- Zr$_{3}$CN [R$\bar{3}$], -2% (0001) biaxial strain: DFT-LDA D(E) averaged from about 0.2 eV below to about 0.2 eV above E$_{F}$ 0.687 states/eV per atom
- VWS4 [No. 187], +1% uniaxial strain along [1-100]: DFT (PBE) D(E) averaged from about 0.2 eV below to about 0.2 eV above E$_{F}$ 0.275 states/eV per atom, spin polarization near E$_{F}$ -44.08 %, maximum spin magnetic moment on a single atom 0.815 μ_B
- SrPdO2 [P4/mmm], -1% biaxial strain in the (100) plane: AM05 D(E) averaged from about 0.2 eV below to about 0.2 eV above E$_{F}$ 0.518 states/eV per atom, avg. Fermi velocity v$_{F}$ 2.601 10⁵ m/s
- PbHgSeTe [R3m], pressurized to 2 GPa: r2SCAN meta-GGA D(E) averaged from about 0.2 eV below to about 0.2 eV above E$_{F}$ 0.238 states/eV per atom, avg. Fermi velocity v$_{F}$ 5.903 10⁵ m/s
- Ti2Cd [I4/mmm], at 1.5 GPa: DFT (PBE) (remark: doubtful: the average over energy may be far from the value at the Fermi level itself, and can even change the other way) D(E) averaged from about 0.2 eV below to about 0.2 eV above E$_{F}$ 0.637 states/eV per atom
- WC-type NbN [P-6m2], -1.6% biaxial strain in the (10-10) plane: WC D(E) averaged from about 0.2 eV below to about 0.2 eV above E$_{F}$ 0.121 states/eV per atom
- NiRu [P4/mmm], lattice fixed to that of NiCu: revPBE D(E) averaged from about 0.2 eV below to about 0.2 eV above E$_{F}$ 1.263 states/eV per atom, avg. Fermi velocity v$_{F}$ 3.969 10⁵ m/s, maximum spin magnetic moment on a single atom 0.000 μ_B
- TaTiS2Se2 [C2/m], -1.5% biaxial strain in the (100) plane: DFT-LDA D(E) averaged from about 0.2 eV below to about 0.2 eV above E$_{F}$ 0.419 states/eV per atom